compound  symmetry  case  theory  remark  result  observed
cubic InCu2  Fd-3m  Ga-on-In substitution, 1-in-8 replacement  r2SCAN meta-GGA  -  substitution energy 0.24 eV  -
hexagonal ZnMn4N3  P6_3/mmc  O-on-N substitution (site 1 of 2), dopant: O, 16.7%  PBEsol+U  -  density of states within about 0.4 eV of the Fermi level 0.346 states/eV per atom; spin polarisation near the Fermi level 42.72 %; net spin moment of the cell 32.89 μB; largest spin moment on one atom 4.320 μB  -
AgCu5Zn4  P4/mmm  -  r2SCAN meta-GGA  -  density of states within about 0.2 eV of the Fermi level 0.253 states/eV per atom  -
orthorhombic PtZr2Si2 (100) surface  Immm  3.8 Å thick  r2SCAN meta-GGA  -  surface energy 2.31 J/m²  -
CoCaLiH6  -  film with its surfaces parallel to the (110) planes, thickness of about 9 Å, with substitution of the outermost H by F  DFT (PBEsol)  -  electron affinity 3.46 eV  -
rhombohedral Al4Pt2Ru  R-3m  Co-on-Pt substitution, 1-in-8 replacement  PET-OMat-S (machine-learned potential)  -  substitution energy 1.60 eV  -
trigonal BiIn2NiPd  P3m1  -  r2SCAN meta-GGA  -  formation energy -0.17 eV per atom  -
monoclinic Sn2ZnSr (010) surface  P2_1/m  9.0 Å thick  DFT (PBEsol)  doubtful: the reference from which the result counts may be unsound  surface energy 0.62 J/m²  -
tetragonal AuIrSr2C  P4/mmm  B-on-C substitution, 1-in-6 replacement  r2SCAN meta-GGA  -  substitution energy 0.80 eV  -
hexagonal Ni2Ge (dinickel germanide)  P6_3/mmc  As-on-Ge substitution, 1-in-12 replacement  BEEF-vdW  -  density of states within about 0.4 eV of the Fermi level 0.621 states/eV per atom  -
L12 GaFe3  -  -  AM05  -  density of states within about 0.4 eV of the Fermi level 0.704 states/eV per atom; spin polarisation near the Fermi level -21.03 %; largest spin moment on one atom 2.313 μB  GaFe3 (Fm-3m): ordered moment = 2.18 μB (for Fe, 298 K, site D)
cubic perovskite FeBaO3  -  Co-on-Fe substitution, 1-in-7 replacement  HSE06 hybrid DFT  doubtful: it includes the strain energy of another functional's geometry  substitution energy 1.49 eV  -
MgZnSi2P4  I-4  Se substituting for P, 1 in 16  HSE06 hybrid DFT  -  calculated widest gap near the Fermi level 1.832 eV; calculated gap between filled and empty levels 0.000 eV  -
Ir4Bi3AsS4  R3  -  DFT-LDA  doubtful: it includes the strain energy of another functional's geometry  energy of mixing from IrBiS and IrAsS in the P213 structure 48.62 meV/atom  -
CsCdBiBr6  P312  -  PET-OMAD-S (machine-learned potential)  -  shear modulus (Hill average) 4.63 GPa; Young's modulus (Hill average) 12.32 GPa; elastic constant C11 21.90 GPa; elastic constant C12 12.64 GPa; elastic constant C13 6.46 GPa; elastic constant C33 16.86 GPa  -
tetragonal Ni2Nb  I4/mmm  -  MACE-MPA-0 (machine-learned potential)  -  lowest optical phonon at the zone centre (negative if imaginary) 161.9 cm⁻¹  -
rhombohedral TaS2 (tantalum disulfide)  R-3m  O-on-S substitution, dopant: O, 3.12%  HSE06+D3(BJ)  doubtful: a reported test of magnetic order or of stability may not show what is said of it  density of states within about 0.4 eV of the Fermi level 0.205 states/eV per atom  -
monoclinic ordered Cs0.5Rb0.5AuS0.5Se0.5  Pm  -  HSE06 hybrid DFT  doubtful: two programs disagree under PBEsol  hole mass (harmonic mean over directions) 0.464 m_e  -
monoclinic Nb2Hf2C3 (001) surface  C2/m  10.7 Å thick  r2SCAN meta-GGA  -  work function 3.57 eV  -
orthorhombic Ga5InP2As4  Pmm2  neutral Ga antisite on the As site (site 3 of 4), 24-atom host supercell  r2SCAN meta-GGA  -  mean outward shift of the defect site's first shell of neighbours 0.014 Å; largest shift of a host atom 0.113 Å  -
Co2Ni8Zn  C2/m  -  PBEsol+SOC  -  magnetic moment 0.68 μB per atom  -
triclinic MoV2Se6  P-1  W-on-Mo substitution, 1-in-4 replacement  r²SCAN+SOC  -  density of states within about 0.4 eV of the Fermi level 0.404 states/eV per atom  -
SrZnOTe  P63mc  (11-20) surface, 4.2 Å film  HISS  doubtful: it includes the strain energy of another functional's geometry  surface energy 0.41 J/m²  -
tetragonal Hg2CdTe3 (100) surface  I-4m2  9.2 Å thick  HSE06 hybrid DFT  doubtful: it includes the strain energy of another functional's geometry  surface energy 0.16 J/m²  -
trigonal PdRh (11-20) surface  P3m1  6.8 Å thick  PET-OMat-S (machine-learned potential)  -  surface energy 1.83 J/m²  -
Zr2TaMoC4  R3m  (11-20) surface, 6.4 Å film  HSE06 hybrid DFT  -  work function 3.52 eV  -
rhombohedral Ni5PdCo2  R3m  -  r2SCAN meta-GGA  -  formation energy 0.06 eV per atom  -
Zn3Ni2Pd  -  film with its surfaces parallel to the (110) planes, ≈8-Å-thick layer  r2SCAN meta-GGA  -  work function 4.55 eV  -
cubic SnFeMnTa  F-43m  -  DFT-LDA  doubtful: the gap is so narrow that the bands may be crossed or inverted  calculated band gap 0.08 eV  -
Ru4AuAl5  P4/mmm  (110) surface, 8.6 Å film  DFT-LDA  doubtful: it includes the strain energy of another functional's geometry  surface energy 2.42 J/m²  -
cubic Co4RhNb  F-43m  -  r2SCAN meta-GGA  -  lattice constant a 6.674 Å  -
trigonal WTaSSe3  P-3m1  neutral interstitial Cu, 36-atom simulation cell, with respect to the elemental phases  r²SCAN+rVV10  -  formation energy 0.69 eV  -